Calculated properties

At the MACE-MPA-0 (machine-learned potential) level, MgMnSi (P4/nmm) shows an E_f of -0.3 eV per atom.
At the HSE06 level, a neutral missing As atom (site 2 of 3) in In4Ga4As3Sb5 (Pmm2) (supercell size: 32 atoms, reference: pure elements) (remark: doubtful: it includes the strain energy of another functional's geometry) shows a defect formation energy of 3.0 eV.